Calculated properties

- V at the Σ5 symmetric tilt grain boundary on the (210) plane with [001] tilt axis in fcc Cu, substituting on the most compressed Cu site, one solute atom per 0.86 nm²: r2SCAN meta-GGA (remark: this method missed its lab check) E_seg vs. substitutional solute in bulk Cu (E_seg < 0: segregation favored) 0.03 eV